Calculated properties

Calculations on the Ca(Hf)–Ta(Hf) complex in monoclinic HfO2 (charge -2, spin 1/2, about C1 symmetry, nucleus: Ca with 7 O at 2.21 to 2.42 Å, part of the defect, 3.28 Å from the atom with the most spin) with r2SCAN on HSE06 geometries (remark: the isotropic part lacks core polarization) yield an isotropic ⁴³Ca hyperfine coupling a of -0.13 MHz and an axial ⁴³Ca hyperfine coupling b (A∥ = a + 2b) of -0.12 MHz.
Calculations on the As(N)–Ca(Ga) complex in Ga1 N1 (charge +2, spin 1/2, about C1 symmetry, nucleus: Ca with 6 N at 2.17 to 2.65 Å and 2 Ga at 2.55 to 2.66 Å, part of the defect, 2.76 Å from the atom with the most spin) with HSE (remark: the isotropic part lacks core polarization) yield an isotropic ⁴³Ca hyperfine coupling a of -4.34 MHz and an axial ⁴³Ca hyperfine coupling b (A∥ = a + 2b) of 0.27 MHz.
With HSE, we obtain for the Ca(Al)–F(O) complex in α-Al2O3 (space group R-3c, no. 167) (charge +2, spin 1, about C1 symmetry, nucleus: Ca with 1 F at 2.10 Å and 5 O at 2.14 to 2.28 Å, part of the defect, 4.06 Å from the atom with the most spin) (remark: the isotropic part lacks core polarization) an isotropic ⁴³Ca hyperfine coupling a of -12.3 MHz and an axial ⁴³Ca hyperfine coupling b (A∥ = a + 2b) of 1.64 MHz.